{"compound": "Co_i in amorphous AlN", "system": "net charge +1, mean of the cells", "method": "r2SCAN+rVV10 on r2SCAN geometries", "remark": "not checked against measurements; a learned potential made the glass; a saddle is unconfirmed", "overall barrier to travel 10 Å from the most stable position [eV]": 2.61}
{"compound": "extra Rh atom in H-free amorphous silicon oxycarbide with 9% C", "system": "net charge 0, mean of the cells", "method": "r²SCAN", "remark": "not checked against measurements; the glass is a bond-switching model", "overall barrier to travel 10 Å from the most stable position [eV]": 2.26}
{"compound": "In_i in amorphous CaMgSi2O6", "system": "net charge +1, mean of the cells", "method": "HSE06 on r2SCAN geometries", "remark": "not checked against measurements; a learned potential made the glass; a lower path may be missing", "overall barrier to travel 10 Å from the most stable position [eV]": 2.30}
{"compound": "an extra Ni atom in borosilicate glass with four B to 15 Si", "system": "charge 0, mean over cells", "method": "DD-PBE0 on r2SCAN geometries", "remark": "not checked against measurements; the glass is a bond-switching model; an electronic state is unsure", "overall barrier to travel 10 Å from the most stable position [eV]": 1.10}